At the PET-OMAD-S (machine-learned potential) level, triclinic Cu2HgSiSeTe3 (space group No. 1) shows a frequency of the lowest Γ-point optical mode (negative values denote imaginary frequencies) of 23.66 1/cm.
At the HSE06 level, rhombohedral BaCa2Zn2CdSn (space group No. 160) shows a frequency of the lowest Γ-point optical mode (negative values denote imaginary frequencies) of 29.89 1/cm.
According to PBEsol, cubic Ru5Ni3 (space group No. 229) has a frequency of the lowest Γ-point optical mode (negative values denote imaginary frequencies) of -200.9 1/cm.
At the PET-OMat-S (machine-learned potential) level, monoclinic Cd2HgS2Te (space group No. 8) shows a frequency of the lowest Γ-point optical mode (negative values denote imaginary frequencies) of 24.68 1/cm.
At the SevenNet-0 (machine-learned potential) level, Co3CuNi4 (space group P4/mmm) shows a frequency of the lowest Γ-point optical mode (negative values denote imaginary frequencies) of 66.12 1/cm.
At the HSE12 level, FeNiAl2 (space group P4/mmm) shows a frequency of the lowest Γ-point optical mode (negative values denote imaginary frequencies) of 202.2 1/cm.
According to r2SCAN, PbFCl-type CaFCl ((001) plane strained biaxially by -1.2%) has a frequency of the lowest Γ-point optical mode (negative values denote imaginary frequencies) of 147.5 1/cm.
According to r2SCAN+D3(BJ), C10H8Br2Cl2N2Pd (space group P-1) (at 2 GPa) has a frequency of the lowest Γ-point optical mode (negative values denote imaginary frequencies) of 46.63 1/cm.